Q: What does DD-PBE0 on HSE06 geometries give for a substitutional hafnium impurity at the magnesium site (Hf_Mg) in MgO [Fm-3m] (charge +1, spin 1/2, about D4h symmetry, nucleus: Mg with 6 O at 2.08 to 2.14 Å, 3.02 Å from the atom with the most spin, mean of 4 alike)?
A: The ²⁵Mg quadrupolar coupling constant CQ is 1.18 MHz and the atomic spin population (Voronoi partitioning) is 0.010 electrons.

Task: estimate the HSE06 hybrid DFT result for the sulfur–magnesium complex (S_C–Mg_Si) in 4H-SiC [P6_3mc] (4H polytype, charge +1, spin 1/2, on the quasi-cubic site of C and the quasi-cubic site of Si, about C1 symmetry, nucleus: Mg with 4 C at 2.02 to 2.57 Å and 1 S at 2.36 Å, part of the defect, 2.1 Å from the atom with the most spin).
Answer: ²⁵Mg quadrupolar coupling constant CQ -20.3 MHz, EFG asymmetry parameter η 0.69, atomic spin population (Voronoi partitioning) 0.050 electrons, atomic s spin population ρs (PAW sphere) -0.003 electrons, p contribution to the site's PAW-sphere spin magnetisation 0.020 electrons and Nd↑ − Nd↓ in the atom's PAW sphere 0.007 electrons